Calculated properties

According to PBE, defect chalcopyrite zinc indium telluride (remark: doubtful) has an εs of 13.5.